First-principles data

Within optB88-vdW, K3Lu3Se2S4 [C2/m] (remark: doubtful: it includes the strain energy of another functional's geometry) is found to have a ΔE_mix vs. P3̄m1 KLuSe₂ and P3̄m1 KLuS₂ of 6.296 meV/atom.

B₂S₂O₉ [C2] was studied in HISS, where its theoretical band gap Eg equals 10.33 eV.

Within optB88-vdW, W3Mo5 [P4/mmm] is found to have a cell volume per atom of 15.9 Å³ per atom.

Within DFT (LDA), ZnNi₂Y [P6₃/mmc] is found to have a density of states within about 0.2 eV of the Fermi energy of 0.550 states/eV per atom.